Crystal & Symmetry & Method & Lowest zone-centre optic mode frequency (negative when imaginary) [cm^-1] \\
\hline
ordered MgS$_{0.2}$Se$_{0.8}$ & #71 & MACE-MPA-0 (machine-learned potential) & 84.47 \\